{"compound": "Pd(001) on a ZnTiO3(10−14) (ilmenite type) substrate", "method": "r2SCAN+rVV10", "remark": "this method failed a lab check: a work of adhesion's change between two substrates", "interfacial work of separation [J/m²]": 1.26, "adhesion work (no more than twice the surface energy of the metal) [J/m²]": 1.26, "wetting angle [°]": 114}
{"compound": "NiS(10-11) [R3m]/Si2N2O(010) [Cmc2_1] interface", "method": "r2SCAN+rVV10 with HSE06 band edges", "remark": "this method failed a lab check: a barrier's change between two metals on one substrate", "n-type SBH [eV]": 4.77, "p-type SBH [eV]": 1.89}